DFT results

At the PBE0@PBE level, InAl2Sb3 (11-20) (P3m1) (6.7 Å film) shows an electron affinity χ of 4.18 eV. According to revPBE, CsRbSnI6 (F-43m) has a volume of 54.1 A^3/atom.